Simulation summary

When Ca3O4Zn (P6_3mc) is calculated with DFT-r2SCAN, the theoretical density is 3.42 g/cm³, the formation energy ΔEcp relative to the most competing phases is 128 meV atom⁻¹ and the cohesive energy is 5.08 eV/atom.

We ran r²SCAN+rVV10 on Ag2Cl3 (R-3c) and found that its theoretical density is 4.77 g/cm³, its formation energy ΔEcp relative to the most competing phases is 21 meV atom⁻¹, its cohesive energy is 2.67 eV/atom and its electronic DOS g(EF) is 0.66 per eV per atom.

When BCeIrPt2 (P4mm) is calculated with DFT-r2SCAN, the theoretical density is 15.32 g/cm³, the formation energy ΔEcp relative to the most competing phases is 27 meV atom⁻¹, the cohesive energy is 6.60 eV/atom and the electronic DOS g(EF) is 0.34 per eV per atom.

When Ti4Ge3Si (P21/m) is calculated with DFT-r2SCAN, the theoretical density is 5.81 g/cm³, the formation energy ΔEcp relative to the most competing phases is 32 meV atom⁻¹, the cohesive energy is 5.04 eV/atom and the electronic DOS g(EF) is 0.22 per eV per atom.

We ran DFT-r2SCAN on Mn4Sn7Tm4 (I4/mmm) and found that its theoretical density is 8.63 g/cm³, its formation energy ΔEcp relative to the most competing phases is -12 meV atom⁻¹ and its electronic DOS g(EF) is 0.31 per eV per atom.

We ran DFT-r2SCAN on stannite Ag2CdGeSe4 (I-42m) and found that its theoretical density is 5.62 g/cm³, its formation energy ΔEcp relative to the most competing phases is 10 meV atom⁻¹ and its cohesive energy is 2.97 eV/atom.

We ran DFT-r2SCAN on Au2Cd3 (I4/mmm) and found that its theoretical density is 12.58 g/cm³, its formation energy ΔEcp relative to the most competing phases is 48 meV atom⁻¹, its cohesive energy is 2.17 eV/atom and its electronic DOS g(EF) is 0.27 per eV per atom.

We ran r²SCAN+U on CuGdO8W2 (P-1) and found that its theoretical density is 7.89 g/cm³ and its formation energy ΔEcp relative to the most competing phases is 23 meV atom⁻¹.

When OsSc6Te2 (P-62m) is calculated with DFT-r2SCAN, the theoretical density is 5.94 g/cm³, the formation energy ΔEcp relative to the most competing phases is -7 meV atom⁻¹, the cohesive energy is 4.88 eV/atom and the electronic DOS g(EF) is 0.85 per eV per atom.

When OY3 (R-3c) is calculated with r²SCAN+rVV10, the theoretical density is 5.09 g/cm³, the formation energy ΔEcp relative to the most competing phases is 83 meV atom⁻¹, the cohesive energy is 5.52 eV/atom and the electronic DOS g(EF) is 0.80 per eV per atom.

We ran r²SCAN+rVV10 on Br14K6Mn3 (P3) and found that its theoretical density is 3.33 g/cm³, its formation energy ΔEcp relative to the most competing phases is 32 meV atom⁻¹ and its cohesive energy is 3.11 eV/atom.

We ran DFT-r2SCAN on BaBe2O7Si2 (Pmn2_1) and found that its theoretical density is 4.01 g/cm³, its formation energy ΔEcp relative to the most competing phases is -39 meV atom⁻¹ and its cohesive energy is 6.40 eV/atom. In experiments on BaBe2O7Si2 (barylite), the density is 4.027 g/cm³.

We ran DFT-r2SCAN on AlGaS4Zn (I-4) and found that its theoretical density is 3.29 g/cm³, its formation energy ΔEcp relative to the most competing phases is 3 meV atom⁻¹ and its cohesive energy is 3.86 eV/atom.

We ran r²SCAN+rVV10 on Cu2ZnSiTe4 (I-4) and found that its theoretical density is 5.80 g/cm³, its formation energy ΔEcp relative to the most competing phases is 8 meV atom⁻¹ and its cohesive energy is 3.31 eV/atom. Measurements on Cu2ZnSiTe4 (stannite, I-42m) find a density of 5.77 g/cm³ (300 K, X-ray).

We ran DFT-r2SCAN on Ta2SbO6F (Imma) and found that its theoretical density is 7.03 g/cm³, its formation energy ΔEcp relative to the most competing phases is 166 meV atom⁻¹ and its cohesive energy is 6.20 eV/atom.

When NbSe2 (P6_3mc) is calculated with vdW-DF3-opt2, the theoretical density is 6.47 g/cm³, the formation energy ΔEcp relative to the most competing phases is -31 meV atom⁻¹ and the electronic DOS g(EF) is 0.95 per eV per atom. Experimentally, NbSe2 (hexagonal, P63/mmc) has a density of 6.3 g/cm³ (298 K).